{"formula": "delafossite AgCrO2", "sg": "R-3m", "xc": "r2SCAN", "total magnetic moment per atom [μ_B/atom]": 0.00}
{"formula": "triclinic MnV3O5", "sg": "P-1, triclinic", "xc": "r2SCAN+U", "ΔEf [eV per atom]": -2.32}